When Sr2GeP4 (I-42d) (gap: G0W0, wavelength: 808, thickness: 500) is calculated with r2SCAN with independent particles and G0W0's gap, at long wavelengths, the n(0) (IPA) is 2.91 and the long-wavelength birefringence in the independent-particle approximation is 0.138.
We ran r2SCAN+rVV10 with independent particles and HSE06's gap, at long wavelengths on CsVCl$_{6}$ (R$\bar{3}$m) (gap: HSE06, wavelength: 577, thickness: 500) and found that its n(0) (IPA) is 2.29 and its long-wavelength birefringence in the independent-particle approximation is 0.053.
When Ba2IrH5 (Cc) (gap: HSE06, wavelength: 589, thickness: 500) is calculated with r2SCAN with independent particles and HSE06's gap, at long wavelengths, the n(0) (IPA) is 2.55 and the long-wavelength birefringence in the independent-particle approximation is 0.275.
When KCr2F6 (P-1) (gap: HSE06, wavelength: 589, thickness: 500) is calculated with r2SCAN+U with independent particles and HSE06's gap, at long wavelengths, the n(0) (IPA) is 1.49 and the long-wavelength birefringence in the independent-particle approximation is 0.033.